Relaxed structures from a DFT study of a Si dangling bond (backed by two Si and one Ge, a centre of the Pb family) near the interface of SiO2 on Si0.75Ge0.25(001) strained to Si

They can include metastable forms and reference structures, such as a clean host or a free molecule. Learned potentials proposed many of the starting structures, and made any amorphous part.

A reaction's end (Ge20H6O69Si113, charge -1, net moment 1 μB), relaxed in HSE06:
208
Lattice="10.8886 0 0 0 10.8886 0 0.5327 0.1803 30.2467" pbc="T T T"
O 2.835 8.201 0.167
O 8.337 2.721 0.269
Si 1.681 7.109 0.625
Si 1.307 1.286 0.734
Si 4.426 4.132 0.659
Si 3.951 9.32 0.661
Si 7.265 1.577 0.789
Si 7.483 7.391 0.804
Si 9.169 9.117 0.776
Si 9.451 3.783 0.87
Si 2.838 5.428 1.869
Si 2.836 0.034 1.995
Si 8.34 5.528 2
Si 0.113 8.208 1.989
Si 5.598 8.212 1.965
Si 5.695 2.778 2.072
Si 8.306 10.857 2.114
Si 0.062 2.606 2.193
Si 4.223 1.413 3.335
Si 1.523 4.071 3.324
Si 4.219 6.791 3.279
Si 7.015 4.156 3.417
Si 9.716 6.816 3.395
Si 1.486 9.552 3.366
Si 6.87 9.556 3.423
Si 9.621 1.288 3.537
Si 2.89 2.767 4.712
Si 2.885 8.176 4.663
Si 8.312 8.195 4.708
Si 8.321 2.765 4.786
Ge 0.152 5.406 4.764
Ge 5.542 5.452 4.756
Ge 5.514 10.913 4.794
Ge 0.131 10.822 4.852
Ge 1.55 6.835 6.136
Si 4.161 9.501 6.148
Ge 1.533 1.404 6.157
Ge 6.94 1.417 6.182
Si 4.196 4.08 6.163
Si 9.669 4.059 6.187
Ge 6.961 6.851 6.153
Si 9.613 9.476 6.196
Si 5.547 2.76 7.547
Si 2.876 5.44 7.541
Si 8.311 5.425 7.518
Si 5.544 8.197 7.526
Si 11.003 8.151 7.524
Si 2.852 10.868 7.529
Si 8.297 10.881 7.541
Si 11.015 2.727 7.556
Si 4.185 1.383 8.863
Si 9.635 1.373 8.905
Si 1.519 4.065 8.887
Si 6.957 4.079 8.888
Si 4.203 6.835 8.9
Si 9.649 6.794 8.872
Si 1.482 9.507 8.873
Si 6.921 9.532 8.888
Si 8.294 8.159 10.204
Si 2.881 2.735 10.256
Si 8.298 2.743 10.275
Ge 5.568 5.431 10.271
Ge 10.999 5.4 10.256
Si 2.847 8.199 10.258
Ge 10.987 10.85 10.274
Ge 5.522 10.906 10.257
Si 9.589 9.465 11.631
Ge 1.528 1.364 11.66
Ge 6.891 1.415 11.695
Si 4.213 4.061 11.677
Si 9.648 4.059 11.687
Ge 1.512 6.791 11.663
Ge 6.971 6.83 11.68
Si 4.154 9.565 11.666
Si 11.027 2.713 13.02
Si 2.908 5.42 13.047
Si 10.926 8.104 12.99
Si 5.54 8.231 12.972
Si 8.221 10.809 12.968
Si 5.521 2.777 13.143
Si 8.326 5.422 13.072
Si 2.85 10.895 13.115
Si 9.604 1.282 14.224
Si 4.255 6.882 14.348
Si 1.411 9.429 14.299
Si 1.544 4.047 14.375
Si 6.864 9.519 14.402
Si 4.167 1.415 14.537
Si 6.965 4.129 14.475
Si 9.629 6.799 14.469
Si 10.88 10.744 15.564
Si 8.361 2.641 15.661
Si 2.796 8.15 15.679
Ge 11.079 5.406 15.773
Ge 5.757 5.735 15.817
Si 8.244 8.205 15.776
Si 3.002 2.966 15.916
Ge 5.565 10.909 15.878
O 1.042 0.855 16.328
Si 10.057 3.617 16.934
Si 4.189 4.595 17.05
Si 7.288 1.159 17.116
Si 1.8 6.563 17.089
Si 3.95 9.601 17.077
Si 9.39 9.745 17.053
Si 0.787 2.013 17.426
O 2.294 2.623 17.416
Ge 6.92 7.172 17.486
O 3.011 5.596 17.623
O 8.354 10.9 17.617
H 3.021 10.522 17.786
O 5.007 3.975 18.318
H 9.616 3.997 18.288
O 6.798 2.019 18.418
O 1.082 7.202 18.405
O 9.975 8.955 18.371
Si 5.328 8.565 18.604
O 11.183 1.275 18.78
Si 6.305 3.408 19.079
O 7.53 4.477 19.145
Si 10.617 7.675 19.132
O 9.576 6.423 19.187
Si 7.996 6.029 19.37
O 5.919 9.857 19.453
O 4.754 7.544 19.767
Si 10.907 1.272 20.36
O 5.822 3.113 20.578
O 11.037 8.165 20.616
O 9.321 1.21 20.736
O 0.654 2.626 20.934
Si 5.63 10.42 20.945
O 4.637 0.799 21.011
O 7.745 6.324 20.965
O 0.686 10.802 20.954
O 3.245 2.978 21.248
Si 4.57 7.685 21.371
Si 4.706 2.354 21.45
Si 10.921 9.456 21.576
O 7.03 10.907 21.561
O 1.592 4.982 21.659
O 3.05 7.276 21.731
Si 8.584 0.263 21.836
Si 1.778 3.363 21.815
O 4.927 9.216 21.78
O 9.341 9.724 21.829
O 5.539 6.707 22.205
Si 7.029 6.127 22.407
Si 2.333 6.095 22.566
O 6.979 4.57 22.869
O 5.214 2.54 22.977
O 0.769 9.178 22.976
O 8.731 0.943 23.284
O 1.532 2.841 23.319
O 3.471 5.274 23.367
O 7.738 6.966 23.598
O 1.338 6.727 23.661
Si 6.2 3.508 23.821
H 1.964 3.266 24.064
Si 0.666 8.102 24.17
O 10.027 7.789 24.502
Si 8.094 1.218 24.733
O 7.208 2.568 24.656
O 5.329 4.35 24.893
Si 3.923 5.13 24.9
Si 8.595 7.243 24.943
O 7.189 10.824 25.176
O 1.383 8.681 25.474
O 2.742 4.234 25.562
O 4.074 6.582 25.57
O 9.329 1.474 25.738
O 8.755 5.848 25.76
O 7.95 8.388 25.897
O 5.441 8.846 25.977
H 2.854 10.629 26.114
Si 6.883 9.577 26.175
O 0.769 2.708 26.407
Si 4.546 7.673 26.669
Si 2.149 9.465 26.661
Si 10.161 2.256 26.876
Si 2.04 3.589 26.869
O 9.365 3.634 27.212
Si 8.987 5.215 27.235
O 3.236 8.406 27.274
O 3.136 2.65 27.584
O 5.314 4.169 27.665
O 6.924 10.206 27.67
O 1.628 4.797 27.841
O 5.397 6.847 27.779
O 1.079 9.974 27.761
O 10.199 6.045 27.942
O 5.373 1.466 28.001
O 10.343 1.196 28.088
O 7.612 5.395 28.052
Si 4.583 2.847 28.273
Si 6.034 5.465 28.348
Si 6.161 0.255 28.754
Si 0.588 5.549 28.82
Si 11.033 10.79 28.803
O 9.943 9.774 29.44
O 1.399 6.743 29.537
H 7.734 7.326 29.617
O 5.118 10.216 29.568
O 7.231 0.964 29.721
O 4.427 3.159 29.849
O 10.912 4.481 29.875
O 5.788 5.38 29.948
H 2.398 2.43 30.032
O 1.004 0.389 30.068

A reaction's end (Ge20H6O69Si113, charge -1, net moment 1 μB), relaxed in HSE06:
208
Lattice="10.8886 0 0 0 10.8886 0 0.5327 0.1803 30.2467" pbc="T T T"
O 2.827 8.193 0.175
O 8.329 2.714 0.275
Si 4.417 4.128 0.644
Si 1.67 7.098 0.614
Si 3.946 9.316 0.65
Si 1.293 1.277 0.72
Si 7.253 1.568 0.779
Si 7.472 7.384 0.789
Si 9.162 9.114 0.765
Si 9.445 3.782 0.858
Si 2.831 5.422 1.863
Si 2.828 0.032 1.984
Si 8.331 5.526 1.992
Si 0.108 8.201 1.981
Si 5.593 8.205 1.96
Si 5.685 2.772 2.062
Si 8.298 10.854 2.108
Si 0.057 2.606 2.184
Si 4.218 1.404 3.332
Si 1.514 4.07 3.324
Si 4.216 6.781 3.275
Si 7.004 4.15 3.409
Si 9.711 6.808 3.39
Si 1.48 9.55 3.358
Si 6.863 9.553 3.42
Si 9.621 1.282 3.529
Si 2.885 2.761 4.718
Si 2.882 8.175 4.667
Si 8.308 8.19 4.719
Si 8.32 2.759 4.788
Ge 0.154 5.41 4.769
Ge 5.542 5.448 4.756
Ge 0.133 10.822 4.848
Ge 5.516 10.915 4.797
Ge 1.547 6.838 6.139
Ge 1.528 1.398 6.159
Ge 6.94 1.413 6.185
Si 4.198 4.079 6.165
Si 9.671 4.061 6.187
Ge 6.955 6.841 6.155
Si 4.165 9.502 6.152
Si 9.62 9.479 6.198
Si 8.313 5.429 7.53
Si 2.882 5.452 7.546
Si 5.555 8.197 7.538
Si 11.01 8.155 7.539
Si 2.852 10.873 7.54
Si 0.134 2.729 7.565
Si 5.555 2.761 7.557
Si 8.306 10.887 7.551
Si 4.192 1.383 8.874
Si 9.647 1.37 8.923
Si 1.522 4.08 8.891
Si 6.958 4.083 8.908
Si 4.217 6.831 8.918
Si 9.654 6.796 8.888
Si 1.485 9.513 8.894
Si 6.935 9.536 8.899
Si 8.303 8.163 10.235
Si 8.305 2.741 10.297
Si 2.892 2.754 10.261
Ge 5.585 5.44 10.304
Ge 11.009 5.41 10.273
Si 2.86 8.2 10.28
Ge 5.54 10.911 10.265
Ge 11.001 10.858 10.303
Ge 1.544 1.388 11.664
Ge 6.894 1.414 11.713
Si 4.225 4.066 11.702
Si 9.656 4.067 11.701
Ge 1.519 6.795 11.681
Ge 6.974 6.84 11.722
Si 9.603 9.472 11.664
Si 4.185 9.566 11.675
Si 11.034 2.717 13.035
Si 10.964 8.12 13.028
Si 5.536 8.231 13.028
Si 8.204 10.802 12.998
Si 2.914 5.43 13.071
Si 8.349 5.434 13.104
Si 2.899 10.935 13.095
Si 5.535 2.776 13.175
Si 9.597 1.286 14.225
Si 1.482 9.471 14.286
Si 1.563 4.037 14.392
Si 4.209 6.902 14.406
Si 6.972 4.142 14.5
Si 9.672 6.8 14.505
Si 6.855 9.522 14.464
Si 4.218 1.382 14.583
Si 10.905 10.75 15.538
Si 8.359 2.632 15.682
Ge 11.131 5.412 15.801
Ge 5.748 5.752 15.838
Si 2.806 8.248 15.847
Si 8.255 8.184 15.799
Si 3.019 2.936 15.926
Ge 5.489 10.812 16.002
H 1.158 8.289 16.137
O 1.017 0.92 16.277
Si 10.063 3.63 16.942
Si 9.443 9.719 17.04
Si 7.29 1.109 17.13
Si 4.218 4.548 17.068
Si 1.873 6.516 17.166
Si 3.658 9.863 17.332
Si 0.785 2.023 17.43
O 2.293 2.629 17.42
Ge 6.873 7.215 17.506
O 8.403 10.877 17.594
O 3.041 5.503 17.711
O 5.062 3.89 18.292
H 9.614 4.03 18.286
O 10.056 8.942 18.353
O 6.887 1.985 18.456
O 1.125 7.106 18.489
Si 5.211 8.636 18.536
O 11.178 1.253 18.764
Si 6.359 3.374 19.084
O 7.548 4.481 19.145
Si 10.649 7.653 19.139
O 9.569 6.434 19.174
Si 7.989 6.043 19.359
O 5.941 9.849 19.428
O 4.719 7.568 19.723
Si 10.915 1.259 20.345
O 5.857 3.103 20.584
O 11.032 8.151 20.633
O 9.331 1.209 20.733
O 0.673 2.616 20.907
Si 5.636 10.413 20.909
O 4.645 0.796 20.999
O 7.757 6.325 20.964
O 0.689 10.794 20.954
O 3.266 2.989 21.227
Si 4.559 7.694 21.322
Si 4.721 2.348 21.434
O 7.03 10.906 21.546
O 1.596 4.976 21.643
Si 10.92 9.452 21.575
O 3.044 7.283 21.719
Si 8.581 0.261 21.821
Si 1.794 3.357 21.785
O 4.931 9.215 21.756
O 9.342 9.724 21.833
O 5.523 6.701 22.158
Si 7.01 6.131 22.384
Si 2.333 6.096 22.543
O 6.966 4.579 22.868
O 5.208 2.538 22.972
O 0.76 9.18 22.985
O 8.721 0.944 23.274
O 1.548 2.829 23.291
O 3.47 5.278 23.355
O 1.336 6.717 23.647
O 7.699 6.971 23.595
Si 6.191 3.51 23.81
H 1.99 3.255 24.029
Si 0.653 8.085 24.157
O 10.014 7.762 24.485
Si 8.082 1.221 24.716
O 7.202 2.574 24.653
O 5.319 4.344 24.892
Si 3.918 5.13 24.883
Si 8.575 7.238 24.923
O 7.178 10.829 25.172
O 1.352 8.647 25.484
O 2.736 4.236 25.554
O 4.067 6.577 25.568
O 9.316 1.469 25.733
O 8.73 5.845 25.755
O 7.947 8.388 25.889
O 5.434 8.845 25.974
H 2.823 10.614 26.088
Si 6.878 9.576 26.159
O 0.759 2.704 26.401
Si 2.13 9.448 26.646
Si 4.538 7.671 26.659
Si 10.149 2.252 26.862
Si 2.032 3.587 26.851
O 9.357 3.631 27.21
Si 8.973 5.211 27.222
O 3.229 8.406 27.269
O 3.124 2.648 27.577
O 5.308 4.164 27.664
O 6.918 10.199 27.662
O 1.62 4.79 27.835
O 5.387 6.847 27.778
O 1.075 9.965 27.763
O 10.185 6.04 27.936
O 5.362 1.461 28
O 10.335 1.193 28.082
O 7.605 5.39 28.056
Si 4.571 2.844 28.262
Si 6.025 5.464 28.338
Si 6.154 0.248 28.738
Si 0.577 5.543 28.803
Si 11.021 10.784 28.79
O 9.929 9.768 29.433
O 1.387 6.737 29.53
H 7.728 7.324 29.602
O 5.114 10.209 29.562
O 7.222 0.953 29.715
O 4.413 3.155 29.843
O 10.906 4.479 29.869
O 5.777 5.379 29.943
H 2.386 2.415 30.013
O 0.979 0.377 30.072
